the gas-phase silylation Ir(Me-amd)(CO)2 + Si2H6 → Ir(SiH3)(CO)2 + SiH3N(C(CH3)(NCH3))(CH3) (Me-amd: N,N'-dimethylacetamidinate) was studied in ωB97M-V//ωB97X-D3(BJ) (remark: not checked against measurements), where its TS enthalpy at 298 K relative to separated reactants (singlet pathway, step 2 of 2) equals 0.7 kJ/mol. Within PBE0-D3(BJ)//ωB97X-D3(BJ), the insertion reaction AlF₃ + GeH₂ → Al(GeH₂F)F₂ in the gas phase (remark: the same calculation in ωB97M-V missed its lab check on activation energies) is found to have a TS enthalpy at 298 K relative to separated reactants (singlet pathway, step 2 of 2) of -66.4 kJ/mol. Within PW6B95-D3(BJ)//ωB97X-D3(BJ), the vapor-phase ligand metathesis of SnCl₂ with SiF₄ giving SnClF and SiClF₃ (remark: not checked against measurements) is found to have a TS enthalpy at 298 K relative to separated reactants (singlet pathway, step 2 of 2) of 60.8 kJ/mol. Within r2SCAN-D4//ωB97X-D3(BJ), the vapor-phase ligand metathesis of MoO₂Cl₂ with BBr₃ giving MoO₂BrCl and BBr₂Cl (remark: not checked against measurements) is found to have a TS enthalpy at 298 K relative to separated reactants (singlet pathway, step 1 of 2) of 35.9 kJ/mol. the gas-phase ligand exchange Rh(MeCp)(chd) + AlCl3 → Rh(chd)Cl + Al(MeCp)Cl2 (chd: 1,3-cyclohexadiene) was studied in PBE0-D3(BJ)//ωB97X-D3(BJ) (remark: not checked against measurements; one step's saddle wasn't found in DFT), where its TS enthalpy at 298 K relative to separated reactants (singlet pathway, step 1 of 2) equals -23.8 kJ/mol. Within PW6B95-D3(BJ)//ωB97X-D3(BJ), the gas-phase protolysis IrF5I + HI → IrF4I2 + HF (remark: the same calculation in ωB97M-V missed its lab check on activation energies; strong spin-orbit coupling is left out) is found to have an enthalpy of TS 2 of 2 at 298 K relative to the separated reactants, quartet surface of -67.9 kJ/mol. the gas-phase reaction RuCp2 + Si(OCH3)(OSiH3)3 → Ru(CH3O)Cp + Si(OSiH3)3(cyclo[CHCHCHCHCH]) (second reactant: a molecular model of a methoxy group; surface modeled: silica) was studied in ωB97M-V//ωB97X-D3(BJ) (remark: not checked against measurements; another of the model's groups binds in the highest saddle, which may lie too low; a lower saddle may exist), where its TS enthalpy at 298 K relative to separated reactants (singlet pathway, step 1 of 2) equals 224.0 kJ/mol. the gas-phase oxidative addition CuCp + SiH2Cl2 → CuH(SiHCl2)Cp was studied in ωB97M-V//ωB97X-D3(BJ) (remark: this method missed its lab check on activation energies; part of the path wasn't followed, so the barrier may be higher), where its TS enthalpy at 298 K relative to the separated reactants, triplet path equals 179.0 kJ/mol. the protonolysis reaction PtF₆(g) + CH₃CH₂OH(g) → Pt(CH₃CH₂O)F₅(g) + HF(g) was studied in PBE0-D3(BJ)//ωB97X-D3(BJ) (remark: the same calculation in ωB97M-V missed its lab check on activation energies; strong spin-orbit coupling is left out), where its H(TS) − H(separated reactants) at 298 K for triplet step 1 of 2 equals -44.4 kJ/mol. the gas-phase oxidative addition Ru(CO)3 + GeH4 → RuH(GeH3)(CO)3 was studied in r2SCAN-D4//ωB97X-D3(BJ) (remark: the same calculation in ωB97M-V missed its lab check on activation energies), where its TS enthalpy at 298 K relative to separated reactants (singlet pathway, step 2 of 2) equals -124.7 kJ/mol.